[DFT (PBEsol)] thortveitite (Sc2Si2O7) [C2/m], Gd substituting for Sc, 1 in 8: substitution energy = 0.00 eV
[PET-OMat-S (machine-learned potential)] defect chalcopyrite MnGa2Se4, aluminum atom occupying a manganese lattice site (AlMn), 1/5 substitution: substitution energy = -0.71 eV
[vdW-DF2] RuFeTe4 [No. 10], bismuth atom occupying a tellurium lattice site (BiTe) (3-fold site), 1/16 substitution: substitution energy = 0.66 eV
[DFT (PBEsol)] Pb2CoTeO6 [No. 12], nickel atom occupying a cobalt lattice site (NiCo), 1/4 substitution: substitution energy = 0.00 eV
[SevenNet-l3i5 (machine-learned potential)] G-phase MnAl12, ruthenium atom occupying a manganese lattice site (RuMn), 1/4 substitution: substitution energy = -1.08 eV
[PET-OMat-S (machine-learned potential)] HfCoGe2 [No. 129], tungsten atom occupying a hafnium lattice site (WHf), 1/8 substitution: substitution energy = 2.26 eV
[r2SCAN meta-GGA] LiSc2NbN4 [No. 42], phosphorus atom occupying a nitrogen lattice site (PN) (next to 1 Li, 1 Nb and 4 Sc), 1/16 substitution: substitution energy = 3.71 eV
[SOGGA] Hf4ZrCu [No. 123], tantalum atom occupying a zirconium lattice site (TaZr), 1/4 substitution (remark: doubtful: it includes the strain energy of another functional's geometry): substitution energy = 0.56 eV
[r2SCAN meta-GGA] Pt2SnSi2 [No. 194], arsenic atom occupying a tin lattice site (AsSn), 1/8 substitution: substitution energy = 0.86 eV
[r²SCAN+rVV10] CaNi4Ga8 [No. 12], platinum atom occupying a nickel lattice site (PtNi), 1/8 substitution (remark: doubtful: it includes the strain energy of another functional's geometry): substitution energy = -0.54 eV
[SOGGA] BaMnNiP2 [No. 119], cadmium atom occupying a manganese lattice site (CdMn), 1/5 substitution (remark: doubtful: it includes the strain energy of another functional's geometry): substitution energy = 2.22 eV
[HSE06 hybrid DFT] Zr6AuGa [Pm-3], Al substituting for Ga, 1 in 4: substitution energy = 0.28 eV